According to r2SCAN molecular dynamics, the recoil ejection of AlF from the surface of reconstructed a-Al2O3 surface with F (kick along the outward normal to the group AlF as a whole with ligands that it shared with its neighbours, which has 3 Al-O and 1 F-Al bonds to the surface and whose Al lies 2.74 Å below the highest atom, 1.11 nm² cell at 0 K, one trajectory after a recoil of 20.1 eV, the departing fragment being the kicked atoms with any ligands that hung on them, less any that have broken away) (remark: a learned potential made the glass) has a kinetic energy of the departing fragment along the normal (at 57.46 fs) of 3.43 eV, a kinetic energy of the departing fragment along the normal (at 72.03 fs) of 1.49 eV, a kinetic energy of the departing fragment along the normal (at 97.56 fs) of 1.39 eV and a kinetic energy of the departing fragment along the normal (at 132.38 fs) of 0.28 eV.
At the r2SCAN molecular dynamics level, the recoil ejection of MoO4 from the surface of monolayer of MoS2, then modified (S replaced by 2 O: 11.5 per nm²) (kick along the outward normal to the group MoO4 as a whole with ligands that it shared with its neighbours, which has 2 Mo-O and 3 O-Mo bonds to the surface and whose Mo lies 1.85 Å below the highest atom, 1.40 nm² cell at 0 K, one trajectory after a recoil of 24.06 eV, the departing fragment being the kicked atoms with any ligands that hung on them, less any that have broken away) shows a kinetic energy of the departing fragment along the normal (at 9.73 fs) of 21.95 eV, a kinetic energy of the departing fragment along the normal (at 20.14 fs) of 18.39 eV, a kinetic energy of the departing fragment along the normal (at 30.7 fs) of 15.60 eV, a kinetic energy of the departing fragment along the normal (at 42.78 fs) of 13.52 eV, a kinetic energy of the departing fragment along the normal (at 57.12 fs) of 11.46 eV and a kinetic energy of the departing fragment along the normal (at 69.76 fs) of 9.67 eV.
According to r2SCAN molecular dynamics, the recoil ejection of HfF3 from the surface of initially bare amorphous HfO2, then modified (added HF: 15.1 per nm²) (kick along the outward normal to the group HfF3 as a whole, which has 3 Hf-F bonds to the surface and whose Hf lies 1.54 Å below the highest atom, 1.19 nm² cell at 0 K, one trajectory after a recoil of 14.88 eV, the departing fragment being the kicked atoms with any ligands that hung on them, less any that have broken away) (remark: may be off, as the trajectory didn't conserve energy well; a learned potential made the glass) has a kinetic energy of the departing fragment along the normal (at 131.8 fs) of 6.58 eV, a kinetic energy of the departing fragment along the normal (at 154.3 fs) of 5.20 eV, a kinetic energy of the departing fragment along the normal (at 178.3 fs) of 6.00 eV and a kinetic energy of the departing fragment along the normal (at 200.8 fs) of 4.91 eV.
According to r2SCAN molecular dynamics, the recoil ejection of SiCl from the surface of rearranged form of amorphous Si3N4 with NH2 and NH, then modified (added HCl: 0.9 per nm²) (kick along the outward normal to the group SiCl as a whole, which has 3 Si-N bonds to the surface and whose Si lies 2.31 Å below the highest atom, 1.16 nm² cell at 0 K, one trajectory after a recoil of 31.97 eV, the departing fragment being the kicked atoms with any ligands that hung on them, less any that have broken away) (remark: a learned potential made the glass) has a kinetic energy of the departing fragment along the normal (at 5.5 fs) of 29.29 eV, a kinetic energy of the departing fragment along the normal (at 11.09 fs) of 24.50 eV, a kinetic energy of the departing fragment along the normal (at 16.8 fs) of 21.06 eV, a kinetic energy of the departing fragment along the normal (at 23.55 fs) of 18.57 eV, a kinetic energy of the departing fragment along the normal (at 30.45 fs) of 16.81 eV and a kinetic energy of the departing fragment along the normal (at 37.57 fs) of 15.10 eV.
At the r2SCAN molecular dynamics level, the recoil ejection of Ge from the surface of initially bare Ge(100), with buckled dimers (p(2×2)), then modified (added O: 0.8 per nm²) (kick along the outward normal to the Ge atom, which has 2 Ge-Ge and 1 Ge-O bonds to the surface and lies 0.07 Å below the highest atom, 1.28 nm² cell at 0 K, one trajectory after a recoil of 6.258 eV, the departing fragment being the kicked atoms with any ligands that hung on them, less any that have broken away) shows a kinetic energy of the departing fragment along the normal (at 14.26 fs) of 5.49 eV, a kinetic energy of the departing fragment along the normal (at 26.61 fs) of 4.17 eV, a kinetic energy of the departing fragment along the normal (at 43.88 fs) of 2.49 eV, a kinetic energy of the departing fragment along the normal (at 67.88 fs) of 1.25 eV, a kinetic energy of the departing fragment along the normal (at 94.88 fs) of 1.01 eV and a kinetic energy of the departing fragment along the normal (at 127.88 fs) of 1.19 eV.
According to r2SCAN molecular dynamics, the recoil ejection of AlF from the surface of pristine Al(111) after an uptake of 14.5 F atoms nm⁻² (kick along the outward normal to the group AlF as a whole, which has 1 Al-Al and 4 Al-F bonds to the surface and whose Al lies 1.46 Å below the highest atom, 0.83 nm² cell at 0 K, one trajectory after a recoil of 8.315 eV, the departing fragment being the kicked atoms with any ligands that hung on them, less any that have broken away) has a kinetic energy of the departing fragment along the normal (at 134.68 fs) of 0.64 eV, a kinetic energy of the departing fragment along the normal (at 170.64 fs) of 0.40 eV and a kinetic energy of the departing fragment along the normal (at 222.94 fs) of 0.15 eV.
According to r2SCAN molecular dynamics, the recoil ejection of GaF from the surface of a-InGaZnO4 with each replaced O exchanged for 2 F, 3.4 per nm², starting from the bare surface (kick along the outward normal to the group GaF as a whole with ligands that it shared with its neighbours, which has 2 Ga-O, 2 Ga-F and 1 F-Zn bonds to the surface and whose Ga lies 1.52 Å below the highest atom, 1.16 nm² cell at 0 K, one trajectory after a recoil of 14.89 eV, the departing fragment being the kicked atoms with any ligands that hung on them, less any that have broken away) (remark: a learned potential made the glass) has a kinetic energy of the departing fragment along the normal (at 130.69 fs) of 0.46 eV.